Simulation summary

## (010)-oriented C$_{6}$H$_{5}$Br$_{3}$Se surface (C2/c, monoclinic), a half-occupied layer of Br termination above 2 Se, from the bulk band edges
r²SCAN+rVV10 results
ionization potential: 6.68 eV

## BeTe$_{0.631}$Se$_{0.369}$ (F$\bar{4}$3m, cubic), random solid solution
r²SCAN results
mean nearest neighbour distances (Be–Te): 2.43 Å
mean nearest neighbour distances (Be–Se): 2.28 Å